Calculations on rhombohedral Zr₅Sc₃N₈ (No. 166) with r2SCAN yield a maximum phonon energy of 69 meV.
With r2SCAN, we obtain for tetragonal InZn₂Rh₄Hf (No. 123) a maximum phonon energy of 30 meV.
Calculations on hole-type charge carriers in 1T-hafnium diselenide (No. 164) with PBEsol on HSE06 bands with spin–orbit coupling yield a maximum phonon energy of 27 meV.
Calculations on tetragonal Ir₄Nb₃Ti (No. 123) with PBEsol with spin–orbit coupling yield a maximum phonon energy of 47 meV.
With r2SCAN, we obtain for YAuSn (P63mc) a maximum phonon energy of 23 meV.
Calculations on tetragonal ScTe₄ (No. 124) with r2SCAN yield a maximum phonon energy of 28 meV.
Calculations on cubic W₇Ti (No. 229) with r2SCAN yield a maximum phonon energy of 40 meV.
Calculations on tetragonal PtBaSi₃ (No. 107) with r2SCAN yield a maximum phonon energy of 45 meV.
Calculations on orthorhombic GaPdNd (No. 62) with r2SCAN yield a maximum phonon energy of 23 meV.
Calculations on hexagonal MoHfP (No. 189) with PBEsol with spin–orbit coupling yield a maximum phonon energy of 58 meV.
Calculations on Sc4GeTe3 (Cmmm) with PBEsol with spin–orbit coupling yield a maximum phonon energy of 30 meV.
With PBEsol with spin–orbit coupling, we obtain for orthorhombic tantalum hemicarbide (Ta₂C) (No. 58) a maximum phonon energy of 92 meV.
Calculations on orthorhombic Bi₃Sc₄Se (No. 65) with PBEsol with spin–orbit coupling yield a maximum phonon energy of 29 meV.
Calculations on orthorhombic PdSr (No. 63) with r2SCAN yield a maximum phonon energy of 19 meV.
With PBEsol with spin–orbit coupling, we obtain for rhombohedral Sn₄Pt₂Pd (No. 166) a maximum phonon energy of 25 meV.
Calculations on trigonal Cu₂SmLiP₂ (No. 164) with r2SCAN yield a maximum phonon energy of 48 meV.
Calculations on filled skutterudite Ru₄YP₁₂ with r2SCAN yield a maximum phonon energy of 60 meV.
Calculations on tetragonal Au₂AgCu (No. 123) with PBEsol with spin–orbit coupling yield a maximum phonon energy of 25 meV.
Calculations on AlB2-type HfB2 (P6/mmm) with PBEsol with spin–orbit coupling yield a maximum phonon energy of 100 meV.
Calculations on Y3Ge5 (Fdd2) with r2SCAN yield a maximum phonon energy of 28 meV.
With r2SCAN, we obtain for Li4Pr3Ge4 (Immm) a maximum phonon energy of 55 meV.
Calculations on L12 Pd₃Sc (No. 221) with r2SCAN yield a maximum phonon energy of 27 meV.
With r2SCAN, we obtain for cubic AlAu₄ (No. 198) a maximum phonon energy of 33 meV.
Calculations on ZrTi3Sb2P2 (P3m1) with r2SCAN yield a maximum phonon energy of 49 meV.